Simulation summary

We ran r²SCAN+rVV10 on an O vacancy near the interface of amorphous HfO2 on monolayer WS2 (2.1 Å into the amorphous HfO2 from interface 1, total charge 0, reaction: the O vacancy + H2 → 2 H on its cations) (remark: one path at one site in one model; only H's modes are counted, with one too many at the saddle; not checked against measurements) and found that its ZPE(TS) − ZPE(initial state), H isotope is -0.060 eV, its ZPE(TS) − ZPE(initial state), D isotope is -0.042 eV, its ΔZPE‡_rev (H) is -0.004 eV, its ZPE correction to the reverse activation energy (D) is -0.003 eV, its ZPE correction to the reaction energy (H) is -0.056 eV and its reaction-energy shift from zero-point motion for ²H is -0.040 eV.

We ran rev-vdW-DF2 on an ordered monolayer of the phosphonic acid C18H39O3P (R-PO(OH)2 → RPO3H* + ½ H2, R = octadecyl) on bare Co(0001) substrate (coverage 4.76 molecules nm⁻², 1 per surface cell) (remark: this kind of calculation missed its lab check; such tilts were far too large) and found that its angle between the chain axis and the surface normal is 32 °.

When the reaction CH3CC* → CH2CC* + H* on Si-terminated Mo5Si3(110) is calculated with RPBE//rev-vdW-DF2 (remark: the barrier may be too low, as DFT didn't follow the whole path), the activation energy (Ea) relative to the adsorbed reactant state is 1.59 eV.

When P on S's site in zinc-blende ZnS (F-43m) (net spin 1 μB at charge +2 and 0 μB at charge +1) is calculated with DD-r²SCAN (remark: one charge is never the lowest (negative U)), the mass-weighted displacement ΔQ between charge states +2 and +1 is 4.64 amu^½ Å and the maximum ionic displacement between the +2 and +1 charge states is 0.45 Å.

We ran r²SCAN on r²SCAN+rVV10 geometries on a Zr atom (in a molecule with no bond to the surface; bonded to 3 N and 5 C) of intact adsorbed ZrCp(NMe2)3 on hydroxylated α-Al2O3 (0001) facet with bridge-bonded OH at a surface concentration of 15.3/nm² (θ = 0.73 nm⁻²) and found that its ground-state q_Bader(Zr) is 2.28 e, its Bader charge on Zr in the core-hole state, including the charge of the hole is 2.15 e and its core-hole-induced increase in the adsorbate's Bader electron count (overestimates CT) is 0.07.

We ran RPBE//rev-vdW-DF2 on the dissociation of adsorbed H2O2 into adsorbed OOH and H on Cl-precovered Mo(110) (8.9 Cl atoms per nm²) (1.12 nm² of surface per periodic cell) (remark: an adsorbed state may be short-lived; only a state on top of the layer, and a chemisorbed one may have been missed; only an estimate, as no saddle converged; a reactant or product has no intact minimum; the reactant is unbound in this method, so this means little) and found that its activation energy (Ea) relative to the adsorbed reactant state is 1.64 eV.

When a Si atom (in SiH2; bonded to 2 H, and to 2 O of the surface) of reacted SiH2Cl2 (split into SiH2 (on O) and 2 × Cl (with no bond to the surface)) on (111) facet of MgO, hydroxylated to 13.1 bridging OH per nm² (θ = 1.09 nm⁻²) is calculated with r²SCAN ΔSCF on r²SCAN+rVV10 geometries (remark: its lab check passed, but had no case like this; other products may be lower), the Si 2p3/2 core-level binding energy (CLBE, from the surface's pre-adsorption vacuum level, aligned to one measured peak) is 104.76 eV.

When the 36 Ga atoms in amorphous In-Ga-O with In:Ga = 1:1 (non-defective cell, melt-quench realization 6) is calculated with DFT (r2SCAN) (remark: not checked against measurements; a learned potential made the glass), the initial-state ΔBE(Ga 1s), avg. of the 17 atoms bonded to 4 O vs. avg. of all Ga is 0.01 eV and the initial-state ΔBE(Ga 1s), avg. of the 17 atoms bonded to 5 O vs. avg. of all Ga is -0.02 eV.

We ran harmonic transition-state theory on optB88-vdW//rev-vdW-DF2 on SiI3CH3(ads) → CH3(ads) + SiI3(ads) on hexagonal MoSi2(10-11) (Si termination) (remark: the same calculation in rev-vdW-DF2 missed its lab check on barriers) and found that its lg(k_fwd/s⁻¹) at 200 °C is -3.8, its lg(k_fwd/s⁻¹) at 300 °C is -0.9, its lg(k_fwd/s⁻¹) at 400 °C is 1.2 and its reactive sticking coefficient at 300 °C (log10) is -11.4.

When the band of the rock of CH3 bonded to Si (mixed with the antisymmetric Si-C stretch of CH3 bonded to Si; the 2nd highest in wavenumber of 3 such; 2 modes per cell) at the reacting site before the step O-SiMe3* + SiH(NMe2)3 → O-SiH(NMe2)2* + SiMe3(NMe2) (earlier: SiMe3(NMe2) binds at O-H and loses NMe2 as HNMe2) on α-cristobalite SiO2(101) with a single-silanol density of 4.9 nm⁻² (cell covering 1.6 square nanometres) is calculated with DFT-PBEsol (remark: such values missed their lab check in r2SCAN+rVV10), the intensity-weighted band centre (harmonic) is 739 cm⁻¹.

When the surface reaction CH3C(C)(O)O_ads → CH3C(O)O_ads + C_ads over Ir(100) is calculated with rev-vdW-DF2, the TS bond distance of the cleaving C–C bond is 2.00 Å, the modulus of the imaginary harmonic frequency of the transition structure on a rigid slab is 494 cm⁻¹, the total net Bader charge of the adsorbed species in the TS geometry is -0.90 e and the E_ZPE(TS) − E_ZPE(IS) is -0.04 eV.

When dissolved Cd in NiSi2 (Fm-3m) (rich limits set by the pure elements or spontaneous vacancies, ignoring other compounds) is calculated with RPBE on r²SCAN geometries (remark: not checked against measurements), the Q_int (equilibrium, Ni-rich, from the most stable site) is 5.67 eV and the Q_int (equilibrium, Si-rich, from the most stable site) is 5.20 eV.

We ran r²SCAN ΔSCF on an O atom (neighbours Ga at 1.91 Å (which has 4 O), Ga at 1.94 Å (4 O), Zn at 2.04 Å (4 O), In at 2.28 Å (5 O); 3.13 Å from the defect) at an O vacancy holding one H (charge +1; as H on metal; the missing O was bonded to 2 In and 2 Zn; nearest metals In at 1.9 Å, Zn at 2.0 Å, Zn at 2.2 Å, In at 3.0 Å and Ga at 3.0 Å) in amorphous In-Ga-Zn oxide (In:Ga:Zn = 1:1:4) (remark: not checked against measurements; a learned potential made the glass; without the cell's charged background, about 0.2 eV higher per unit of positive charge) and found that its O 1s core-level binding energy shift relative to the O average in the defect-free film is 0.80 eV.

We ran r²SCAN molecular dynamics on a struck P lattice atom in cubic gallium phosphide (GaP) (F-43m) (14.3 eV transferred to an atom coordinated to 4 Ga, single event, 144 atoms per cell, 0 K, initial momentum along [0.75 0.4 1], 54° off the direction to a bonded atom, P lying 3.6 Å downrange at a lateral offset of 1.3 Å) and found that its potential energy increase ΔU with respect to the ideal lattice after 40.03 fs is 10.23 eV, its potential energy increase ΔU with respect to the ideal lattice after 59.93 fs is 10.17 eV, its potential energy increase ΔU with respect to the ideal lattice after 89.48 fs is 11.90 eV, its potential energy increase ΔU with respect to the ideal lattice after 130.52 fs is 10.83 eV, its potential energy increase ΔU with respect to the ideal lattice after 196.71 fs is 11.30 eV and its potential energy increase ΔU with respect to the ideal lattice after 290.14 fs is 11.31 eV.

We ran rev-vdW-DF2 on OH adsorbed on Si-terminated Mo3Si(110) precovered with 17.7 O per nm² (1.35 nm² of surface per periodic cell) (remark: the surface itself rearranges; the layer rearranges into a lower form than its reference; the layer has a lower arrangement that the search missed; may include a further rebuilding of the surface) and found that its shortest O–Si bond length between adsorbate and surface is 1.61 Å and its internal O-H bond length of the adsorbate is 0.97 Å.

When an O atom (bonded to 4 In; 3.28 Å from the defect) at an O vacancy holding one H (charge +1; as H on metal; the missing O was bonded to 3 In; nearest metals In at 2.1 Å, In at 2.2 Å, In at 2.3 Å, In at 3.1 Å and In at 3.2 Å) in a-In2O3 is calculated with DFT (r2SCAN) (remark: not checked against measurements; a learned potential made the glass; without the cell's charged background, about 0.2 eV higher per unit of positive charge; with the core hole its sign may differ), the initial-state oxygen 1s core-electron binding energy minus its mean value in the film without defects is -0.10 eV and the O 1s BE shift (initial state only, same atom, defective minus pristine) is 0.14 eV.

We ran r²SCAN ΔSCF on HSE06 geometries on a Ga atom (bonded to 4 N at 1.86 to 1.98 Å; 1.9 Å from the defect's centre; 1.7 Å into the GaN from the interface at the N face (000-1) of GaN) at an N dangling bond (backed by three Ga) (charge -1; 1.1 Å into the GaN from the interface at the N face (000-1) of GaN) in a stack of Al2SiO5/GaN(0001) stack (remark: atoms' shifts narrowly missed their lab check; one small model of the interface) and found that its Ga 2p binding energy shift referenced to the average in the interior of defect-free GaN is -0.77 eV.

When the reaction Si3H8* → SiH3SiHSiH3* + H* on Co/Si-terminated CoSi(100) precovered with 3.2 Me-amd per nm² (1.56 nm² cell, Me-amd: N,N'-dimethylacetamidinate) is calculated with r²SCAN+rVV10//rev-vdW-DF2 (remark: not checked against measurements; it may split as it lands; the layer rearranges into a lower form than its reference; the layer has a lower arrangement that the search missed; the slab's lower magnetic state isn't used), the ΔE_rxn (species adsorbed separately) is 0.37 eV.

We ran hybrid DFT (HSE06) on a substitutional tin dopant adjacent to a substitutional platinum dopant (Sn_Si–Pt_Si) in silicon-I (minimum-energy configuration at every charge state) and found that its lowest principal value of the force dipole tensor at defect charge q = +1, Fermi level at the top of the valence band (positive when it dilates the crystal) is 2.6 eV, its intermediate principal value of the force dipole tensor (elastic dipole, positive for dilation of the crystal) in the +1 charge state, EF at the valence band top is 4.0 eV and its largest principal elastic dipole component, q = +1, Fermi level referenced to and set at the VBM (positive sign for lattice dilation) is 12.3 eV.

When zinc blende AlN with Mg on 6.25% of the cation sites and W on 2.08% of the cation sites (stress-free, one quasi-random Al44Mg3WN48 cell) is calculated with DFT-PBEsol (remark: not checked against measurements), the cell length a is 4.405 Å.

We ran HSE06-D3(BJ) on r²SCAN+rVV10 geometries on one H2 molecule on free-standing graphene with a ten-atom hole (two fused rings) whose 8 rim atoms each carry one H (remark: r2SCAN+rVV10 missed its lab check on the few such cases measured; partly strain, at r2SCAN+rVV10's lattice constant) and found that its permeation transition-state energy relative to the gas phase is 0.074 eV and its activation barrier Ea for the physisorbed species to penetrate the sheet is 0.148 eV.

We ran r²SCAN-D4/SMD//B3LYP-D4 with 12 explicit outer waters on the reaction [Pt(OH)4(H2O)2] + C5H8O2 ⇌ [Pt(C5H7O2)(OH)3(H2O)2] + H2O in aqueous solution (ligand, in any protonation state: acetylacetonate) (remark: not checked against measurements, and ωB97M-V/SMD's mean absolute error on binding constants is 2.5 log units) and found that its logarithm of the equilibrium constant (log_10 K) at 25 °C is 7.5.

We ran HSE06 ΔSCF on r²SCAN+rVV10 geometries on a Ga atom (in C2H6Ga; bonded to 2 C, and to 2 N of the surface) of the adsorbed product of the step N-H* + GaMe3 → N-GaMe2* + CH4 on (NH2 + H)/GaN(10-10) (one Ga-NH2 bond per top Ga, one N-H bond per top N) (θ = 1.01 nm⁻²) (remark: its lab check passed, but had no case like this; the product may have lower forms) and found that its Ga 2p3/2 CLS relative to the substrate component is -0.08 eV.

We ran r²SCAN+rVV10 with HSE06 band edges + a hydrogenic model with r²SCAN's band mass on the magnesium interstitial (Mg_i) in rhombohedral Bi3SbTe6 (R-3m) (ordered alloy) (remark: a lower state may be missing; spin-orbit coupling matters here, and is left out; this method missed its lab check) and found that its charge-state transition level (+/2+) referenced to the VBM is 0.69 eV, its charge-state transition level (+/2+) under the CBM is 0.00 eV, its charge-state transition level (0/+) referenced to the VBM is 0.70 eV and its charge-state transition level (0/+) under the CBM is 0.00 eV.